Calculated properties

formula  symmetry  method  near-Fermi-level density of states (DOS, window half-width ≈ 0.2 eV) [states/eV per atom]
Zr3S4Te2  P3m1  DFT-LDA  0.273